Computed values

Crystal	Space group	System	Theory	Remark	Result
orthorhombic ordered Be2Zr0.5Ti0.5	Immm	-	PBEsol	-	density of states within about 0.2 eV of the Fermi energy 0.544 states/eV per atom; Hill-averaged shear modulus GH 101.4 GPa; Young's modulus (Voigt–Reuss–Hill average) 239.1 GPa; Voigt-Reuss-Hill Poisson ratio ν_VRH 0.179; polycrystalline longitudinal sound velocity 8.096 km s⁻¹; isotropic aggregate VS 5.061 km s⁻¹
ZnAlPS	R3m	-	PBEsol	-	volume 19.8 Å³ per atom
CuAg2Al3O6	C2/m	-	r2SCAN	-	crystal density 5.944 g/cm3; mean NN distance 1.930 Å; unit-cell edge length a 4.967 Å; unit-cell parameter b 8.591 Å; c 6.192 Å; angle between the a and c axes of the conventional cell 105.3 °
trigonal C2 Ge2 Ti1 V3	P3m1	-	r2SCAN	doubtful	density of states within about 0.2 eV of the Fermi energy 0.578 states/eV per atom
tetragonal Bi1 Br1 Ca4 Te2	I4/mmm	-	PBEsol+D3	-	wavenumber of the lowest-lying optical phonon at the Brillouin zone centre (negative if imaginary) 50.65 cm-1
tetragonal La2 Ru4 Si3 Zn1	P-4m2	-	r2SCAN+SOC	-	volume 17.8 Å³ per atom
hexagonal Pd2Ge	P-62m	[0001]–[11-20] shear strain: +1.8%	HSE06	-	density of states within about 0.2 eV of the Fermi energy 0.188 states/eV per atom; strain energy 1.368 meV per atom; shear stress τ 1.628 GPa
triclinic Cl5 Co1 F1 Sn1	P1	-	r2SCAN+rVV10	-	net magnetic moment μ 0.38 μB/atom
orthorhombic Be2 O4 Pd1	Cmmm	-	SCAN+rVV10	-	volume 8.4 Å³ per atom
Pd2Cl5F3	Cm	-3.6% biaxial strain in the (001) plane, other dimensions held	MS0	-	computed energy gap 0.68 eV
tetragonal As1 In1 Pd5	P4/mmm	-	HSE06	-	wavenumber of the lowest-lying optical phonon at the Brillouin zone centre (negative if imaginary) 83.92 cm-1
orthorhombic H3 Na2 Rb1	Immm	-	LDA	-	enthalpy of formation -0.28 eV per atom